Task: estimate the PBEsol result for zincblende CGe (F-43m) (under biaxial strain of -1.5% in the (110) plane).
Answer: static dielectric constant 10.8

Task: estimate the r2SCAN result for a free-standing 2D crystal of AsMn₂PS₆ (in-plane strain: +1.5%, biaxial) (remark: doubtful).
Answer: electron affinity 5.61 eV